Hg3Zn2Te5 (space group I-4m2) by r2SCAN => lowest q = 0 optical phonon frequency ν_opt (minus sign if imaginary) 16.55 1/cm
tin lead telluride (SnPbTe2) (space group #123) by PBEsol => shear modulus (VRH average) 29.05 GPa, polycrystalline Young's modulus (Hill) 72.18 GPa, highest Γ-point phonon frequency of the simulation cell 91.38 1/cm, enthalpy of mixing ΔH_mix from the Fm-3m end members PbTe and SnTe 6.881 meV per atom, VRH Poisson's ratio 0.242, longitudinal sound speed in the polycrystalline material 3.378 km/s
intermetallic LuY4 (space group #87) by PBEsol => DOS within ~0.2 eV of E_F 1.447 states/eV per atom, shear modulus (VRH average) 25.52 GPa, polycrystalline Young's modulus (Hill) 63.85 GPa, C11 70.77 GPa, C12 25.32 GPa, C13 32.06 GPa
PdO2F2 (space group #2) by r²SCAN+rVV10 => mean atomic volume 12.2 A^3/atom
lithium tin arsenide (LiSnAs) (space group #166), (10-10)-plane biaxial strain: -2% by LDA => energy relative to the unstrained structure 5.043 meV per atom, direction-averaged in-plane stress σ_ip (positive for tension) -1.865 GPa
magnesium tin oxide (MgSnO2) (space group #107), (100) biaxial strain, ε_∥ = +1%, ε_⊥ = 0 by rVV10 => energy relative to the unstrained structure 1.250 meV per atom, direction-averaged in-plane stress σ_ip (positive for tension) 1.108 GPa
Cs2Sn2Cl5I (space group Amm2) by M06-2X => calculated minimum direct energy gap 4.154 eV
thallium vanadium fluoride (Tl2VF6) (space group #225) by PBEsol => lowest q = 0 optical phonon frequency ν_opt (minus sign if imaginary) 16.74 1/cm
intermetallic CaLaPdCu (space group #216) by HSE06 => DOS within ~0.2 eV of E_F 0.547 states/eV per atom, mean magnitude of the group velocity on the Fermi surface 5.514 10⁵ m/s, shear modulus (VRH average) 22.85 GPa, polycrystalline Young's modulus (Hill) 60.14 GPa, C11 88.28 GPa, C12 37.46 GPa
intermetallic MgAuCuSn (space group #216) by rev-vdW-DF2 (remark: without LO-TO splitting) => highest phonon wavenumber at q = 0 (without LO–TO splitting) 198 1/cm
Hg4Mg3Se2Te5 (space group R3m) by r2SCAN (remark: without LO-TO splitting) => highest phonon wavenumber at q = 0 (without LO–TO splitting) 292 1/cm
intermetallic Sc3Ga (space group #139) by OFR2 => DOS within ~0.2 eV of E_F 0.978 states/eV per atom, mean magnitude of the group velocity on the Fermi surface 1.716 10⁵ m/s
Sn2GeSSe5 (space group P3m1) by rVV10 => mean atomic volume 25.2 A^3/atom
intermetallic WTaRuNi (space group #47) by HSE06 (remark: without LO-TO splitting) => highest phonon wavenumber at q = 0 (without LO–TO splitting) 241 1/cm
NaIn2I2Cl (space group #15) by r²SCANh => calculated energy band gap 2.20 eV
Mg2Zn4S2TeSe3 (space group #5) by PBEsol => mean atomic volume 23.3 A^3/atom